(102)[010] STGB in C11b WSi₂ | r2SCAN (remark: a lower structure may exist) | distance from the center of the largest interstitial hole to the nearest nucleus: 2.14 Å
gas-phase dissociative ionization e⁻ + SiH2(OEt)2 → SiH(OEt)2⁺ + H + 2 e⁻ | B2GP-PLYP-D3(BJ)//ωB97X-D3(BJ) (remark: not checked against measurements) | thermochemical threshold E_th(0 K): 10.04 eV
non-crystalline In–Ga–Zn oxide with [In]:[Ga]:[Zn] = 2:2:1, O atom (bonded to 2 In and 2 Ga; 3.05 Å from the defect) at interstitial H (charge -1; as a hydroxyl; nearest metals Zn at 2.3 Å, Ga at 2.4 Å, Ga at 2.4 Å, In at 2.8 Å and In at 2.9 Å) | r2SCAN (remark: such values missed their lab check; a learned potential made the glass; it may ionize in a larger cell; metals trap two of the electrons, and in HSE06 such forms are almost never as stable as charge +1) | ¹⁷O quadrupolar coupling constant C_Q: 2.91 MHz | η (EFG): 0.71
amorphous Ga-Zn oxide (Ga:Zn = 2:1), Ga atom (bonded to 4 O at 1.81 to 1.88 Å), defect-free, quenched sample 2 | LAK on r2SCAN geometries (remark: such values missed their lab check; a learned potential made the glass) | C_Q(⁷¹Ga): -14.6 MHz